r²SCAN+rVV10 predicts that Rb$_2$CaEuSb$_2$ (P$\bar{4}$m2) has a rms displacement along one axis at 298 K (Rb) of 0.196 Å, a rms displacement along one axis at 298 K (Ca) of 0.130 Å, a rms displacement along one axis at 298 K (Eu) of 0.128 Å and a rms displacement along one axis at 298 K (Sb) of 0.130 Å.

r²SCAN+rVV10 predicts that ordered Cs$_{0.2}$K$_{0.8}$I (Immm) has a rms displacement along one axis at 0 K (Cs) of 0.052 Å, a rms displacement along one axis at 0 K (K) of 0.071 Å and a rms displacement along one axis at 0 K (I) of 0.054 Å.

r²SCAN + SOC predicts that electron carriers in 1T-hafnium diselenide (remark: The undoped crystal's own electrons and holes change the coefficient by 10 μV/K or more up to 10¹⁸ per cm³ at 600 K and up to 10¹⁹ at 900 K, and the second set's often at heavier doping and lower temperature too. Those values hang on the gap, and on giving electrons and holes the same relaxation time. r2SCAN usually makes a gap too narrow. HSE06 gives these bands a gap of 0.96 eV) has a Seebeck coefficient at 600 K (doping 1e+18 per cm³) of -606 μV/K, a Seebeck coefficient at 600 K (doping 1e+19 per cm³) of -483 μV/K, a Seebeck coefficient at 600 K (doping 1e+20 per cm³) of -290 μV/K and a Seebeck coefficient at 600 K (doping 1e+21 per cm³) of -123 μV/K.

HSE06 + SOC gives electrons in grumiplucite (Bi2HgS4) (C2/m) a Seebeck coefficient at 600 K (doping 1e+18 per cm³) of -476 μV/K, a Seebeck coefficient at 600 K (doping 1e+19 per cm³) of -284 μV/K, a Seebeck coefficient at 600 K (doping 1e+20 per cm³) of -132 μV/K and a Seebeck coefficient at 600 K (doping 1e+21 per cm³) of -19 μV/K.